DFT results

crystal  system  functional  remark  energy of the parent bulk crystal relative to the bulk monoclinic (P21/c) phase [meV per cation]
vacuum-separated HfO₂ (101) slab containing 8 cation planes and constructed from the non-centrosymmetric orthorhombic structure (space group Pca2_1)  polar axis ∥ c, 1 O removed and 1 NH put in instead at each surface of a 36 Å² cell  r2SCAN on r2SCAN+rVV10 geometries  not checked against measurements  61.7
vacuum-separated ZrO₂ (101) slab containing 3 cation planes and constructed from the non-centrosymmetric orthorhombic structure (space group Pca2_1)  without surface passivation, polar axis along [001], surfaces designated by the film's polarization as cut  LDA on r2SCAN+rVV10 geometries  not checked against measurements  40.1
isolated slab with 8 metal-atom layers built from bulk P42/nmc Hf₀.₅Zr₀.₅O₂ in the (112) orientation  Miller indices referred to a 3.6 × 3.6 × 5.2 Å cell, alternating Hf and Zr planes, 1 O replaced by NH per 37 Å² cell on each surface  one-shot HSE06 on r2SCAN+rVV10 orbitals and geometries  not checked against measurements  125.9